Computed values

With HSE06, we obtain for C2Ge3Si3 (Cm) a computed band gap of 0.0 eV. With r2SCAN, we obtain for RhTiZn (P4mm) a resistivity times mean free path, ρλ (along c) of 267.4 10⁻¹⁶ Ω m².